DFT results

r2SCAN+rVV10 gives the reaction [C2H5O]* + MoO2Cl2 → Cl* + [C2H5O]MoO2Cl at a full inhibitor layer of ethanol (bound by EtOH → C2H5O* + ½ H2; 6.7 per nm²) on clean TiN(100) surface (1.78 nm² cell) a Bader atomic charge of the Ti atom taking part in the reaction, at the transition state of 1.92 e, a Bader atomic charge of the O atom taking part in the reaction, at the transition state of -1.13 e, a Bader atomic charge of the Mo atom taking part in the reaction, at the transition state of 2.29 e and a Bader atomic charge of the Cl atom taking part in the reaction, at the transition state of -0.64 e.

HISS predicts that interstitial F in amorphous Ga-Zn oxide (Ga:Zn = 5:1) (at a site where it rests at charge -1 as a fluoride ion, with F bonded to Ga at 1.93 Å, Ga at 2.18 Å, Fermi level at the conduction band minimum, against ½F2) (remark: a learned potential made the glass; not checked against measurements; one site in one model) has an E$_{form}$, charge state -1 of -4.07 eV.

RPBE//r2SCAN+rVV10 gives the etch reaction LiF(s) + CH4(g) → Li(CH3)(g) + HF(g) of bulk LiF (space group Fm-3m) (remark: only r2SCAN+rVV10 has a lab check's verdict) an overall reaction energy, normalised to the number of atoms removed of 4.91 eV.

r2SCAN+rVV10 gives a loss peak (mostly the O-H stretch of OH bonded to Hf; the lower in wavenumber of 2 such) in the infrared difference spectrum (after less before, reacting groups only, field normal to the surface, 20 cm-1 line width) of the step Hf-O-H* + SiCl4 → Hf-O-SiCl3* + HCl (earlier: HfCl4 binds at O-H and loses Cl as HCl, then H2O replaces the grafted group's Cl with OH, releasing HCl (three times)) on hydroxylated (101) face of α-cristobalite SiO$_{2}$ with 4.9 OH nm⁻² present as single silanols (1.6 nm² cell) (remark: such values missed their lab check in r2SCAN+rVV10; the product may have lower forms) a harmonic frequency of 3801 cm-1.

CCSD(T)//PBE0-D3(BJ) predicts that the gas-phase reaction FeCl → Fe + Cl (remark: a ground state's spin is unsure; a large T1 diagnostic) has a BDE at 298 K of 290.2 kJ mol⁻¹.

optB88-vdW//r2SCAN+rVV10 predicts that an inhibitor layer of 3-hexyne (bound by hexyne + H* → C6H11*) on hydroxylated monoclinic ZrO$_{2}$ (-111) surface with a bridging OH density of 4.5 nm⁻² (1.33 nm² cell) (remark: r2SCAN+rVV10 missed its lab check on layers' densities and losses; sensitive to the site; this layer may not form) has a reaction energy per added molecule from 0 to 0.8 per nm² of -1.91 eV, a reaction energy per added molecule from 0.8 to 1.5 per nm² of -2.05 eV, a reaction energy per added molecule from 1.5 to 2.3 per nm² of -1.90 eV, a reaction energy per added molecule from 2.3 to 3 per nm² of -1.96 eV and a reaction energy per added molecule from 3 to 3.8 per nm² of -1.12 eV.

CCSD(T)//PBE0-D3(BJ) gives the gas-phase reaction SiH2(NEt2)2 + NH3 → SiH(NH2)(NEt2)2 + H2 a reaction enthalpy at 298 K of -58.9 kJ mol⁻¹.

DFT (PBEsol) gives the polar Pca2₁ phase of Hf$_{0.5}$Zr$_{0.5}$O$_{2}$ with 6.25 cat.% Sm and compensating vacancies on 1.56% of O sites (stress-free, one quasi-random Hf15Zr15Sm2O63 cell, lowest unconstrained path found for polarization reversal in 32 formula units) (remark: not checked against measurements) a polarization switching barrier of 38.7 meV per formula unit.

DFT-LDA gives wurtzite AlN with B on 16.7% of the cation sites ((0001) film at -3% biaxial strain, one quasi-random Al40B8N48 cell) (remark: the same calculation in r2SCAN+rVV10 missed its lab check; linear only in small strains; functionals disagree widely) a k$_{t}$^2 of 0.1 %.

LAK with a full core hole on r2SCAN geometries gives an O atom (neighbours Zn at 1.83 Å (which has 4 O), Zn at 1.91 Å (4 O), Zn at 1.92 Å (4 O)) in amorphous 1:1:2 indium-gallium-zinc oxide (defect-free, quenched sample 1, 1 eV broadening, energy scale calibrated to ZnO's measured peak) (remark: such values missed their lab check; a learned potential made the glass) an oxygen K-edge photoabsorption onset (defined by σ reaching 0.25 Mb) of 531.36 eV, an O K-edge XAS intensity-weighted average energy (IWAE, 528–548 eV) of 538.51 eV, an O K-edge XANES peak energy (peak 1 of 4) of 533.4 eV, an O K-edge XAS peak position (peak 2 of 4) of 535.9 eV, an oxygen K-edge NEXAFS peak position (3rd peak out of 4) of 537.7 eV and a position of the 4th of 4 absorption peaks at the O K edge of 547.1 eV.

PBE0-D3(BJ) on r2SCAN+rVV10 geometries predicts that the reaction Al-O + HF → Al-F + H-O of one molecule with one Al-O bond in amorphous Zr2Al2O7 (at one 2 Å bond picked as typical, with the attacked Al bonded to 6 O, and the leaving O to 2 Al and 1 Zr at angles of 98° and 126° to the bond) (remark: a learned potential made the glass) has a calculated supercell bandgap at the Γ point prior to insertion of the molecule of 5.81 eV.

DFT (PBEsol) gives the Cr-doped (10-12)[1-210] symmetric tilt GB in hcp Ru (one solute atom per 0.69 nm²) (remark: only its sign in r2SCAN was checked against measurements) a change in ideal work of separation per segregant atom, Rice-Wang thermodynamic model, segregant remaining at its as-fractured site (negative if embrittling) of 0.61 eV.

LAK on r2SCAN geometries predicts that an O atom (bonded to 2 In, 1 Ga and 2 Zn; to 1 In, 1 Ga and 2 Zn without the defect; 2.54 Å from the defect) at an O vacancy holding one H (charge +1; as H on metal; the missing O was bonded to 3 In and 1 Ga; nearest metals Ga at 1.9 Å, In at 2.3 Å, In at 2.4 Å, In at 2.5 Å and In at 3.0 Å) in low-density a-InGaZnO$_{4}$ model with ρ = 5.53 g·cm⁻³ (remark: such values missed their lab check; a learned potential made the glass) has a C_Q(¹⁷O) of 0.76 MHz.

transition-state theory on optB88-vdW//r2SCAN+rVV10 predicts that HfCl4 adsorbed on a full inhibitor layer of ethanol (bound by EtOH → C2H5O* + ½ H2; 5.4 per nm²) on clean (0001) surface of cobalt (1.47 nm² cell, gas at 10 Pa) (remark: not checked against measurements; it binds more strongly between the inhibitors; rates may be too high at low temperature; with estimated vibrations) has a log10 θ$_{eq}$ of the intact molecule at 250 °C, neglecting reactions of -8.8.

RPBE gives Ir-substituting Si at the [001] symmetric tilt Σ5 (310) grain boundary in CsCl-type IrAl (one solute atom per 0.85 nm²) (remark: not checked against measurements) a change in ideal work of separation per segregant atom, Rice-Wang thermodynamic model, segregant remaining at its as-fractured site (negative if embrittling) of 0.13 eV.

BEEF-vdW on rev-vdW-DF2 geometries gives an ordered monolayer of the carboxylic acid C7H5F9O2 (R-COOH → RCOO* + H*, R = 1H,1H,2H,2H-perfluorohexyl, H* on a surface anion) on bare Cu2O(111) (remark: this kind of calculation missed its lab check; a non-stoichiometric surface may be more stable; at one density or more, protons moved, so the layer isn't quite the equation's product; at one density or more, includes a rearrangement of the surface) a most favourable monolayer density in terms of energy per molecule (of 1.61, 2.15 and 3.23) of 1.61 molecules/nm².